First-principles data

bare Ru(0001) slab, reaction AlEt3 → AlEt2* + Et* (AlEt3 = triethylaluminium) at a full inhibitor layer of aniline (bound by aniline → C6H6N* + ½ H2; 1.9 per nm²), 1.57 nm² of surface per supercell by r²SCAN+rVV10 (remark: not checked against measurements; from a constrained structure, not a true saddle) -> transition-state energy relative to the separated reactants -1.28 eV, ΔE‡ (from the adsorbed state) 0.60 eV
the reaction CH2CHC* → CHCHC* + H* on Ni/Si-terminated NiSi(010) (axes b < a < c) by r²SCAN+rVV10//rev-vdW-DF2 (remark: the same calculation in rev-vdW-DF2 missed its lab check) -> Ea from the adsorbed reactant 1.35 eV
phenol adsorbed on hydroxylated monoclinic ZrO2(-111), with 4.5 bridging OH per nm², coverage 0.75 per nm², intact by r²SCAN+rVV10 (remark: not checked against measurements; at best metastable, as a reacted form is lower in r2SCAN+rVV10; a bond of the surface opens) -> Ead (negative values indicate attraction to the surface) -1.58 eV
β-Si3N4(0001) surface with OH and NH densities of 6.0 and 6.0 nm⁻², respectively, reaction O-H* + Hf(OtBu)4 → O-Hf(OtBu)3* + tBuOH (Hf(OtBu)4 = tetrakis(tert-butoxo)hafnium), 1.50 nm² of surface per supercell by optB88-vdW//r²SCAN+rVV10 (remark: not checked against measurements; the slab has a lower form) -> energy change of reaction from isolated reactants to adsorbed products -1.87 eV, ΔEr for non-interacting reactants going to non-interacting products -1.11 eV, ΔE_des (gaseous product) 0.76 eV
InGaZnO4 in a low-density amorphous state at 5.53 g/cm³, O atom (neighbours Ga at 1.82 Å (which has 3 O), Zn at 1.98 Å (4 O), In at 2.14 Å (5 O); 2.84 Å from the defect) at an O vacancy (charge +1; the missing O was bonded to 1 In and 2 Ga; nearest metals Ga at 1.7 Å, In at 2.2 Å, Ga at 2.5 Å, Zn at 3.0 Å and Ga at 3.5 Å) by LAK on r²SCAN geometries (remark: not checked against measurements; a learned potential made the glass; it may ionize in a larger cell; this form is never the stable one in HSE06) -> ¹⁷O isotropic hyperfine coupling constant -34.7 MHz, principal ¹⁷O HFCC (smallest in magnitude) -22.7 MHz, intermediate-magnitude principal value of the ¹⁷O hyperfine tensor -22.9 MHz, largest-magnitude principal component of the oxygen-17 hyperfine interaction -58.5 MHz
Rh2Si [No. 62], ideal stoichiometry by RPBE + transition-state theory with r²SCAN vibrations (remark: the same calculation in r2SCAN missed its lab check on diffusion in compounds; a lower path may exist) -> activation energy for net-transport (non-tracer) diffusion of Si along the c axis at 300 °C 3.76 eV, log₁₀ of the c-axis Si diffusivity for net mass transport (not the tracer diffusivity) in cm²/s at 100 °C -51.1, log₁₀ of the c-axis Si diffusivity for net mass transport (not the tracer diffusivity) in cm²/s at 300 °C -33.4, log₁₀ of the c-axis Si diffusivity for net mass transport (not the tracer diffusivity) in cm²/s at 400 °C -28.4
Cl-terminated Si(100)-(2×1) (one Cl per dimer atom), etch step (*Si)2(*SiCl)Si• + FNO(g) → (*Si)2(*SiCl)SiF + NO(g) (the dangling bond taking F from FNO), simulation box with 1.18 nm² in-plane area by r²SCAN+rVV10 (remark: its k-points omit Γ, so the gap may be too wide) -> highest occupied level of the slab relative to the vacuum level before reaction -6.07 eV, slab LUMO energy vs. vacuum before the reaction step -4.94 eV, highest occupied energy level of the slab relative to vacuum after the reaction step and removal of any gaseous product -6.27 eV, lowest unoccupied energy level of the slab relative to vacuum after the reaction step and removal of any gaseous product -4.77 eV
gas-phase reactant complex for RuO4 + Si(NH2)(OSiH3)3 → RuO3(OSi(OSiH3)3)(NH2), singlet; second reactant: a molecular model of an amino group on oxide; surface modeled: silicon oxynitride by ωB97M-V//ωB97X-D3(BJ) (remark: not checked against measurements) -> ΔH_298 with respect to the isolated reactants -19.9 kJ/mol
gas-phase dissociation Cu(nacnac)(PH3) → Cu(nacnac) + PH3, nacnac: N,N'-dimethyl-2,4-pentanediiminato by r²SCAN-D4//ωB97X-D3(BJ) (remark: not checked against measurements) -> bond dissociation energy (BDE) at 0 K 1.34 eV
the aqueous cleavage of the Si-Ge bond of SiH2(OH)-Ge(GeH3)3 (a cluster model of SiGe) by HF2⁻, 3 further explicit waters, etchant at 1 mol/L, associative path by LC-ωPBE-D3(BJ)/SMD//B3LYP-D4 (remark: this method missed its lab check) -> ΔGRC relative to isolated reactants (T = 25 °C) 23.2 kJ/mol, relative Gibbs free energy of TS1 (Si-F bond forming and 2 H transfers, 25 °C, separated reactants set to zero) 52.3 kJ/mol, relative Gibbs energy of intermediate 1 (adduct, 25 °C, separated reactants = 0) 36.9 kJ/mol, ΔG(separated reactants → Int2) at 25 °C, with the bond cleaved and a new substituent on the central atom 38.1 kJ/mol, G(TS3, H transfer) − G(isolated reactants) at 25 °C 33.6 kJ/mol, G_rel of the product complex (25 °C, reference: infinitely separated reactants) -68.7 kJ/mol
gas-phase reaction WCl5(OH2) → WCl5 + H2O by PBE0-D3(BJ) (remark: this method missed its lab check; spin-orbit coupling is treated only roughly) -> bond dissociation enthalpy (BDE) at 298 K 57.1 kJ/mol, entropy of reaction, ΔS_rxn (T = 298 K, P = 1 bar) 122 J/(mol K)
Mg_Al substitutional defect at the 180° DW on (10-10) in wz-AlN, zigzag inversion domain wall IDB*, defect charge -1, one defect in every 93 Å² of wall plane by r²SCAN on r²SCAN+rVV10 geometries (remark: not checked against measurements; uncorrected for its images' field, which can attract the wall) -> Eb to the domain wall (positive if attractive) 0.078 eV, energy difference between the two domains (absolute value) 0.000 eV
TiSi [No. 62], (101) surface, outer planes as cut: Ti/Ti/TiSi/Si at depths of 0.0/0.4/1.4/1.8 Å, axes: 6.5 × 3.6 × 5.0 Å by optB88-vdW//rev-vdW-DF2 (remark: not checked against measurements) -> work function φ 3.9 eV
NF3 on the unpassivated (111) face of bixbyite-phase Y2O3, coverage 0.52 per nm², reacted: split into NOF (with O from the surface, on Y) and 2 × F (on Y), 2 F-N bonds opened by rev-vdW-DF2//r²SCAN+rVV10 (remark: not checked against measurements; other products may be lower) -> E_ads for reactive adsorption from the gas phase (negative if exothermic) -6.14 eV
gas-phase reaction B(NEtMe)3 → B(NEtMe)2 + NEtMe by CCSD(T)//PBE0-D3(BJ) (remark: not checked against measurements) -> bond dissociation enthalpy (BDE) at 298 K 454.7 kJ/mol
amorphous In-Ga-Zn-O (In:Ga:Zn = 3:1:1), O atom (bonded to 4 In; 2.36 Å from the defect) at an O vacancy (charge +2; the missing O was bonded to 4 In; nearest metals In at 2.4 Å, Ga at 2.4 Å, In at 2.6 Å, In at 2.7 Å and In at 2.7 Å) by LAK on r²SCAN geometries (remark: such values missed their lab check; a learned potential made the glass; the structure isn't a minimum in HSE06) -> ¹⁷O quadrupole coupling C_Q (eQV_zz/h) -3.25 MHz